Computed values

[DFT-PBEsol] cubic Co3RhAl4 intermetallic (space group Im-3m): Poisson's ratio (Hill) = 0.253, aggregate compressional wave velocity V_P = 7.191 km/s, polycrystalline shear wave velocity = 4.133 km/s, Debye temperature from elastic wave velocities = 600.4 K
[DFT-PBEsol] cubic Ta7Ni intermetallic (space group Im-3m): Poisson's ratio (Hill) = 0.362, aggregate compressional wave velocity V_P = 4.223 km/s, polycrystalline shear wave velocity = 1.964 km/s, Debye temperature from elastic wave velocities = 257.4 K